## Y$_{6}$Rh$_{5}$Pd in Cmmm, No. 65, (010) slab, 21.5 Å film
HSE06 hybrid DFT results
remark: doubtful: it includes the strain energy of another functional's geometry
surface energy σ: 1.3 J m-2

## BeHgS$_{2}$ in Pmn2$_{1}$, No. 31, (100) slab, 3.7 Å film
HSE06 hybrid DFT results
surface energy σ: 0.2 J m-2

## HfTaMn$_{2}$ in P4/mmm, No. 123, (110) slab, 6.5 Å film
GGA-PBEsol results
surface energy σ: 2.8 J m-2

## Ti$_{8}$Ta in I4/mmm, No. 139, (100) slab, 8.7 Å film
PET-OMat-S (machine-learned potential) results
surface energy σ: 1.7 J m-2

## WPt$_{5}$ in R32, No. 155, (10$\bar{1}$0) slab, 8.3 Å film
GGA-PBEsol results
surface energy σ: 2.5 J m-2

## Fe$_{5}$Pt$_{3}$PdNi in P4mm, No. 99, (110) slab, 7.5 Å film
r2SCAN meta-GGA results
surface energy σ: 2.2 J m-2

## Fe$_{2}$CoNi$_{3}$ in Cmmm, No. 65, (100) slab, 5.2 Å film
r2SCAN meta-GGA results
surface energy σ: 2.6 J m-2

## BiMnSe$_{3}$ in P2$_{1}$/m, No. 11, (010) slab, 7.3 Å film
r2SCAN meta-GGA results
remark: doubtful: it includes the strain energy of another functional's geometry
surface energy σ: 0.3 J m-2

## YNi$_{2}$Ge in P6$_{3}$/mmc, No. 194, (10$\bar{1}$0) slab, 10.5 Å film
r2SCAN+rVV10 results
surface energy σ: 2.2 J m-2

## MgScS$_{2}$ in R$\bar{3}$m, No. 166, (11$\bar{2}$0) slab, 10.8 Å film
PET-MAD-S 1.6 (machine-learned potential) results
surface energy σ: 1.1 J m-2

## Y2ScIn3Se6 in C2/m, (010) surface, 18.0 Å film
DFT-LDA results
remark: doubtful: it includes the strain energy of another functional's geometry
surface energy σ: 0.7 J m-2

## RuZn2Si in P63/mmc, (10-10) surface, 3.4 Å film
GGA-PBEsol results
surface energy σ: 1.8 J m-2

## Zr$_{2}$FeIn in P4/mmm, No. 123, (110) slab, 4.4 Å film
DFT-LDA results
remark: doubtful: it includes the strain energy of another functional's geometry
surface energy σ: 1.6 J m-2

## Ti$_{8}$N$_{3}$O$_{2}$ in C2/m, No. 12, (110) slab, 15.1 Å film
vdW-DF2 results
remark: doubtful: it includes the strain energy of another functional's geometry
surface energy σ: 1.7 J m-2

## BaPtGa$_{3}$ in I4mm, No. 107, (100) slab, 6.7 Å film
PET-MAD-S 1.6 (machine-learned potential) results
surface energy σ: 0.8 J m-2

## KTlO2 in R-3m, (11-20) surface, 8.6 Å film
HSE06 hybrid DFT results
surface energy σ: 0.5 J m-2